Calculated properties

Cl3MoSe [C2/c, no. 15] / HSE06 hybrid DFT / size of the largest magnetic moment inside any molybdenum atomic sphere 1.24 μB
CoFeScZr [F-43m, no. 216] / r2SCAN meta-GGA / imaginary part of the interband dielectric function at 3 eV 19 / imaginary part of the interband dielectric function at 5 eV 12